Computed values

With PBE+D3(BJ), we obtain for TiSSe in P3m1 a volumetric mass density of 4.544 g cm⁻³, an average nearest-neighbour interatomic distance of 2.450 Å, a lattice parameter a of 3.417 Å, a c-axis lattice parameter of 5.744 Å and an average nearest-neighbor distance at the 6-coordinate Ti site of 2.476 Å.

Calculations on MnMo$_{2}$CoGe$_{2}$ in P3m1 with GGA-PBEsol (remark: doubtful) yield a volumetric mass density of 9.206 g cm⁻³.

Calculations on Cu2HOI in Pnma with GGA-PBEsol yield a volumetric mass density of 5.244 g cm⁻³, an average nearest-neighbour interatomic distance of 1.726 Å, a lattice parameter a of 10.69 Å, a unit cell dimension b of 4.956 Å, a c-axis lattice parameter of 6.477 Å and an average nearest-neighbor distance at the 2-coordinate Cu site of 2.110 Å.

With GGA-PBEsol, we obtain for manganotapiolite (MnTa$_{2}$O$_{6}$) a volumetric mass density of 8.146 g cm⁻³, an average nearest-neighbour interatomic distance of 2.000 Å, a lattice parameter a of 4.757 Å, a c-axis lattice parameter of 9.238 Å and an average nearest-neighbor distance at the 6-coordinate Mn site of 2.132 Å. In the lab, MnTa2O6 (P42/mnm) shows a = 4.773, c = 9.31 Å (trirutile). In the lab, MnTa2O6 (tantalite, Pbcn) shows a density of 8.1 g/cm³.

With GGA-PBEsol, we obtain for ZrN in P6$_{3}$/mmc a volumetric mass density of 7.128 g cm⁻³, an average nearest-neighbour interatomic distance of 2.310 Å, a lattice parameter a of 3.166 Å, a c-axis lattice parameter of 5.647 Å and an average nearest-neighbor distance at the 6-coordinate Zr site of 2.310 Å. In the lab, ZrN (Fm-3m) shows a density of 7.1 g/cm³.

With GGA-PBEsol, we obtain for InB$_{2}$P$_{3}$ in Cmcm a volumetric mass density of 3.408 g cm⁻³, an average nearest-neighbour interatomic distance of 1.988 Å, a lattice parameter a of 3.138 Å, a unit cell dimension b of 28.09 Å, a c-axis lattice parameter of 5.071 Å and an average nearest-neighbor distance at the 5-coordinate In site of 2.796 Å.

With GGA-PBEsol, we obtain for BeGeAs2 in R3m a volumetric mass density of 4.905 g cm⁻³, an average nearest-neighbour interatomic distance of 2.293 Å, a lattice parameter a of 3.819 Å, a c-axis lattice parameter of 18.61 Å and an average nearest-neighbor distance at the 4-coordinate Ge site of 2.447 Å.

Calculations on SrCaZr2O6 in P4/mmm with GGA-PBE yield a volumetric mass density of 4.731 g cm⁻³, an average nearest-neighbour interatomic distance of 2.239 Å, a lattice parameter a of 4.146 Å, a c-axis lattice parameter of 8.292 Å and an average nearest-neighbor distance at the 6-coordinate Zr site of 2.073 Å.

With GGA-PBEsol, we obtain for WMoCoB$_{2}$ in Cmmm a volumetric mass density of 11.80 g cm⁻³, an average nearest-neighbour interatomic distance of 2.101 Å, a lattice parameter a of 7.942 Å, a unit cell dimension b of 7.976 Å, a c-axis lattice parameter of 3.202 Å and an average nearest-neighbor distance at the 4-coordinate Co site of 2.262 Å.

Calculations on PtCuTe$_{2}$ in P4/mmm with GGA-PBEsol yield a volumetric mass density of 10.37 g cm⁻³, an average nearest-neighbour interatomic distance of 2.739 Å, a lattice parameter a of 3.873 Å, a c-axis lattice parameter of 5.483 Å and an average nearest-neighbor distance at the 6-coordinate Pt site of 2.740 Å.

With GGA-PBEsol, we obtain for Ta$_{2}$Be in I4/mcm a volumetric mass density of 14.19 g cm⁻³, an average nearest-neighbour interatomic distance of 2.509 Å, a lattice parameter a of 5.989 Å, a c-axis lattice parameter of 4.841 Å and an average nearest-neighbor distance at the 10-coordinate Be site of 2.527 Å. As measured, it has a = 5.997, c = 4.892 Å (CuAl2 type).

With GGA-PBE, we obtain for Mg$_{4}$N in Pm$\bar{3}$m a volumetric mass density of 2.150 g cm⁻³, an average nearest-neighbour interatomic distance of 2.389 Å, a lattice parameter a of 4.412 Å and an average distance from the Mg site to its first coordination shell of 2.815 Å.